Calculated properties

* hexagonal B1 Fe6 Ge2 (space group No. 189), substitutional Sb impurity at the Ge site (SbGe), 1 out of 6: HSE06 mean density of states in a window of roughly ±0.4 eV centred on EF 0.345 states/eV per atom, electron spin polarization in an energy window around EF -22.85 %, total magnetization of the cell 45.96 μ_B, largest atomic spin magnetic moment 2.905 μ_B
* rhombohedral Al1 Fe1 Ru2 (space group No. 166): PBEsol+DMFT largest screened d-shell local moment in the paramagnetic phase 2.518 μ_B, largest instantaneous d-shell moment m_inst 2.772 μ_B
* orthorhombic Al8 As1 P6 Sb1 (space group No. 38): HSE06 calculated largest eigenvalue gap in the neighborhood of the Fermi level 1.554 eV, calculated E_gap (HOMO-LUMO) 1.554 eV
* (111) cubic Au1 Ga2 surface (space group No. 225), 10.5 Å thick: r2SCAN mean density of states in a window of roughly ±0.2 eV centred on EF 0.426 states/eV per atom
* (100) tetragonal Ca1 Hf2 Ir2 surface (space group No. 139), 8.8 Å thick: PBEsol mean density of states in a window of roughly ±0.2 eV centred on EF 0.827 states/eV per atom
* monoclinic Ge4 Si1 Sn5 (space group No. 5), substitutional Al impurity at the Sn site (AlSn) (site 4 of 5), 1 out of 15: r2SCAN lattice constant a 6.035 angstrom, b-axis length 30.72 angstrom, unit cell dimension c 4.251 angstrom, mean dopant–neighbour distance over the 4 closest atoms 2.500 angstrom, change in average atomic volume -1.465 %
* monoclinic Co1 Pt1 Si4 Ti1 W1 (space group No. 8): PET-OMat-S (machine-learned potential) cell volume per atom 14.1 Å3/atom
* Sr5Ga2Sn (space group Fmmm): r2SCAN-L mean density of states in a window of roughly ±0.4 eV centred on EF 0.790 states/eV per atom
* La4Ni3Pb4 (space group R3), neutral Ni-on-Pb antisite (7-fold site), 33-atom cell: r2SCAN average outward breathing displacement of the defect's nearest neighbours -0.318 angstrom, largest displacement magnitude among host-lattice atoms 0.508 angstrom
* orthorhombic Cu1 Se3 Tl1 Zr1 (space group No. 63), neutral Se vacancy (VSe) (4-fold site), 36-atom supercell, elemental reference states: PBEsol defect formation enthalpy ΔHf 2.68 eV
* Fe2Nb2O7 (space group C2/m), (010) surface, 4.0 Å film: HSEsol calculated band gap 2.61 eV
* trigonal Ag2 Cu1 (space group No. 164), neutral Cu vacancy (VCu) (12-fold site), Cu-rich limit, 36-atom supercell: r2SCAN+SOC (remark: doubtful: it includes the strain energy of another functional's geometry) defect formation enthalpy ΔHf 0.85 eV
* rhombohedral Ge1 O3 Sn1 (space group No. 148), 2D sheet, number of layers: 2: HISS calculated direct gap Eg,dir 4.346 eV, direction-averaged hole mass mh (harmonic mean) 1.539 m0
* (100) tetragonal Ga1 Ni1 Zr4 surface (space group No. 97), 13.3 Å thick: optB88-vdW mean density of states in a window of roughly ±0.2 eV centred on EF 1.248 states/eV per atom
* trigonal Cd3 S3 Te1 Zn1 (space group No. 156), substitutional Ga impurity at the Zn site (GaZn), 1 out of 4: HSEsol (remark: doubtful) total magnetization of the cell 0.500 μ_B, largest atomic spin magnetic moment 0.163 μ_B
* monoclinic La3 P2 S4 Y3 (space group No. 8): PET-MAD-S 1.6 (machine-learned potential) shear sound speed (polycrystalline) 3.000 km/s, θD from elastic constants 343.8 K
* monoclinic Hf1 S2 Se2 Ta1 (space group No. 8), 2D sheet, layer count 1: optB88-vdW (remark: doubtful) WF 5.07 eV
* monoclinic Cd5 S8 Zn3 (space group No. 6): r2SCAN cell volume per atom 23.1 Å3/atom
* tetragonal Pd1 Ru1 Zr4 (space group No. 123), neutral Zr vacancy (VZr) (13-fold site), 24-atom supercell, elemental reference states: r2SCAN defect formation enthalpy ΔHf 3.93 eV
* Ag9Cu (space group P4/m), (101) surface, 6.8 Å film: MEAM (force field) surface energy γ 1.00 J/m2
* (110) tetragonal Bi1 Sc1 Se1 surface (space group No. 129), 8.1 Å thick: HSE06 WF 3.74 eV
* monoclinic Ir1 P1 S3 Se1 (space group No. 12): rev-vdW-DF2 direction-averaged hole mass mh (harmonic mean) 1.115 m0
* ZrTi2N (space group Cmmm), neutral Ti vacancy, 36-atom cell, from the pure elements: HSE06 (remark: doubtful: it includes the strain energy of another functional's geometry) defect formation enthalpy ΔHf 4.22 eV
* MgSn2As2 (space group R-3m): SG4 (remark: doubtful: it includes the strain energy of another functional's geometry) ΔEf -0.25 eV atom⁻¹